First-principles data

crystal & system & functional & remark & relaxation volume (charge +1, Fermi level at the valence band top) [Å³] & relaxation volume (charge +1, Fermi level at the conduction band bottom) [Å³] \\
\hline
diamond cubic Si & pair made of a Sb substitutional and a monovacancy, lowest-energy state along the hop path & r²SCAN & a rival form or path lies close; energies and stresses disagree on it; this method missed its lab check & -1.4 & -4.2 \\